DFT results

formula  case  theory  remark  binding energy of H and F relative to the free atoms (positive = bound), charge +2 in initial and final configurations [eV]  binding energy of H and F relative to the free atoms (positive = bound), charge +1 in initial and final configurations [eV]  binding energy of H and F relative to the free atoms (positive = bound), charge 0 in initial and final configurations [eV]  binding energy (positive if bound) relative to a free H atom and a free F atom (Fermi level at the VBM of Ge) [eV]  binding energy (positive if bound) relative to a free H atom and a free F atom (Fermi level at mid-gap of Ge) [eV]  binding energy (positive if bound) relative to a free H atom and a free F atom (Fermi level at the CBM of Ge) [eV]
O vacancy with added H and F near the interface of GeO2 on Ge(001)  within non-crystalline GeO₂, 0.4 Å from interface no. 1  HISS  one site in one model; not checked against measurements  7.66  6.33  7.08  7.38  7.08  7.08